Computed values

AgCd2AlO4 (space group #121) / r2SCAN meta-GGA / rms vibrational amplitude of silver along a single axis at T = 0 K: 0.058 Å / rms vibrational amplitude of cadmium along a single axis at T = 0 K: 0.043 Å / rms vibrational amplitude of aluminum along a single axis at T = 0 K: 0.046 Å / rms vibrational amplitude of oxygen along a single axis at T = 0 K: 0.060 Å
Hg2SnF6 (space group #2) / r2SCAN+rVV10 / zz component of the Hg electric-field-gradient tensor in its principal axis system: -31.3 ×10²¹ V/m² / EFG asymmetry parameter η at the Hg site: 0.45 / size of the Hg NMR quadrupolar coupling CQ: 293 MHz / frequency of the uppermost Hg NQR line: 151 MHz
CuRuO(AsO4) (space group P-1) / r2SCAN meta-GGA / copper 3d occupation number per atom: 9.4 / occupied Cu 3d band centre relative to the VBM: -2.13 eV / ruthenium 4d occupation number per atom: 6.2 / occupied Ru 4d band centre relative to the VBM: -2.61 eV / arsenic 4s occupation number per atom: 0.6 / occupied As 4s band centre relative to the VBM: -11.06 eV
SrMnIrAs2 (space group #119) / r2SCAN + spin-orbit coupling / magnetocrystalline anisotropy energy per unit volume: 5.68 MJ/m³ / magnetocrystalline anisotropy energy: 3.6 meV per magnetic atom
Ti2VZn (space group #123) / r2SCAN + spin-orbit coupling / magnetocrystalline anisotropy energy per unit volume: 0.083 MJ/m³ / magnetocrystalline anisotropy energy: 0.032 meV per magnetic atom
LiSi2N3 (space group #36), praseodymium incorporated on the lithium sublattice, at the chemical potential limit most favorable to the defect / r2SCAN with HSE06 band edges / ΔEf(q = -3) with the Fermi energy at the VBM: 23.09 eV
RuIrPdPt (space group P4mm) / r2SCAN meta-GGA / size of the Ir NMR quadrupolar coupling CQ: 7.15 MHz / frequency of the uppermost Ir NQR line: 3.57 MHz
Hf3Rh2IrGa3 (space group P-62m), 193Ir Mössbauer spectrum / r2SCAN meta-GGA / quadrupole splitting (QS) at the Ir site: 6.86 mm/s / zz component of the Ir electric-field-gradient tensor in its principal axis system: 44.5 ×10²¹ V/m² / EFG asymmetry parameter η at the Ir site: 0.00
BaIr2B2 (space group Fddd), 193Ir Mössbauer spectrum / r2SCAN meta-GGA / quadrupole splitting (QS) at the Ir site: 5.69 mm/s / zz component of the Ir electric-field-gradient tensor in its principal axis system: 36.2 ×10²¹ V/m² / EFG asymmetry parameter η at the Ir site: 0.34
KSnAs (space group #186), valence-band holes / r2SCAN + spin-orbit coupling (remark: The undoped crystal's own electrons and holes change the coefficient by 10 μV/K or more up to 10¹⁸ per cm³ at 900 K, and the second set's often at heavier doping and lower temperature too. Those values hang on the gap, and on giving electrons and holes the same relaxation time. r2SCAN usually makes a gap too narrow. HSE06 gives these bands a gap of 0.87 eV) / Seebeck coefficient α for a doping density of 1e+21/cm³ at 600 K: 43 μV/K
Sr3Ca5Mn8O24 (space group #123) / r2SCAN + spin-orbit coupling / magnetocrystalline anisotropy energy per unit volume: -0.013 MJ/m³ / magnetocrystalline anisotropy energy: -0.0044 meV per magnetic atom
27R-SiC (space group R3m) / r2SCAN meta-GGA / ordinary refractive index: 2.561 / index of refraction for c-polarized light: 2.607 [lab value: SiC (moissanite, P63mc): refractive index = 2.654 (single crystal, at 755 nm, along c); SiC (phase not stated): refractive index = 2.6916 (single crystal, at 488 nm, in the basal plane)]